Simulation summary

When a (100)-oriented surface of Zr2FeSi2 in P4/mbm, #127 (6.1 Å thick) is calculated with LDA (remark: doubtful: it includes the strain energy of another functional's geometry), the surface formation energy is 2.45 J m-2.

When a (10-10)-oriented surface of TiMoC2 in R-3m, #166 (3.5 Å thick) is calculated with BEEF-vdW (remark: doubtful: it includes the strain energy of another functional's geometry), the surface formation energy is 2.66 J m-2.

We ran PET-OMAD-S (machine-learned potential) on a (10-10)-oriented surface of Sc3Ru2PdIn3 in P-62m, #189 (6.6 Å thick) and found that its surface formation energy is 1.46 J m-2.

When a (110)-oriented surface of TaMoN in P4/nmm, #129 (4.3 Å thick) is calculated with SevenNet-l3i5 (machine-learned potential), the surface formation energy is 2.18 J m-2.

When a (100)-oriented surface of Ga2STe2 in Imm2, #44 (6.2 Å thick) is calculated with PET-OMAD-S (machine-learned potential), the surface formation energy is 0.38 J m-2.

When a (11-20)-oriented surface of ordered Mg0.5Zn0.5S in P3m1, #156 (5.8 Å thick) is calculated with PBEsol+D3 (remark: doubtful: it includes the strain energy of another functional's geometry), the surface formation energy is 0.71 J m-2.

We ran r2SCAN on the (11-20) surface of Ru5Co2 in R-3m (6.6 Å film) (remark: doubtful: it includes the strain energy of another functional's geometry) and found that its surface formation energy is 2.73 J m-2.

When a (110)-oriented surface of epsilon-Ti2N in P42/mnm, #136 (10.4 Å thick) is calculated with PBEsol, the surface formation energy is 2.70 J m-2.

When the (11-20) surface of Co3PdNi in R3m (6.4 Å film) is calculated with r2SCAN (remark: doubtful: it includes the strain energy of another functional's geometry), the surface formation energy is 2.01 J m-2.

When a (001)-oriented surface of Mg2Pd2Ga3 in C2/m, #12 (12.4 Å thick) is calculated with r2SCAN, the surface formation energy is 1.31 J m-2.

We ran BEEF-vdW on a (110)-oriented surface of TiAuZn2 in F-43m, #216 (8.8 Å thick) (remark: doubtful: it includes the strain energy of another functional's geometry) and found that its surface formation energy is 1.12 J m-2.

When a (001)-oriented surface of NaCl-type TmSb (12.2 Å thick) is calculated with WC (remark: doubtful: it includes the strain energy of another functional's geometry), the surface formation energy is 0.60 J m-2.